First-principles data

* GaInAsSb (space group R3m, no. 160), substitutional Se impurity at the As site, 1-in-7 replacement: rev-vdW-DF2 (remark: doubtful: it includes the strain energy of another functional's geometry) substitution energy E_sub -0.19 eV
* (11-20) CaGa2Sb2 surface (space group R-3m, no. 166), 4.4 Å thick film: GGA-PBE mean NN distance 2.682 Å, distance between the top and bottom atomic planes of the slab 2.667 Å, smallest interatomic separation 2.475 Å
* YRh5 (space group P6/mmm, no. 191): GGA-PBEsol density of states within about 0.4 eV of the Fermi energy 1.233 states/eV per atom
* BaPS3 (space group P2_1/c, no. 14), substitutional Ge impurity at the P site, x_Ge = 25%: PBEsol0 (remark: doubtful) total magnetization of the cell 1 Bohr magnetons
* TiVCo2Si2 (space group Pmn2_1, no. 31): GGA-PBEsol density of states within about 0.4 eV of the Fermi energy 0.818 states/eV per atom
* (010) TiWSi4 surface (space group Amm2, no. 38), 8.4 Å thick film: GGA-PBEsol surface formation energy 2.02 J m⁻²
* KFeSe2 (space group C2/c), (001) surface, 7.8 Å film: DFT-LDA (remark: not the ground state) E_vac − E_F 4.55 eV
* BaSiGe (space group I4_1md, no. 109): r2SCAN meta-GGA (remark: doubtful: it includes the strain energy of another functional's geometry) enthalpy of mixing ΔH_mix from the I41/amd end members BaGe2 and BaSi2 10.20 meV per atom
* IrPd3 (space group P21/m): MACE-MPA-0 (machine-learned potential) incompressibility 198 GPa
* (100) Ga2Al3Sb5 surface (space group C2, no. 5), 19.4 Å thick film: r2SCAN+rVV10 conduction band minimum below the vacuum level 4.11 eV
* SnSi4Ge5 (space group Cm, no. 8), neutral antisite Si on the Ge sublattice (site 3 of 5), 30-atom supercell, referenced to the pure elements: PET-OMat-S (machine-learned potential) defect formation energy 0.01 eV
* (010) InI surface (space group Cmcm, no. 63), 6.2 Å thick film: r2SCAN+rVV10+SOC conduction band minimum below the vacuum level 2.55 eV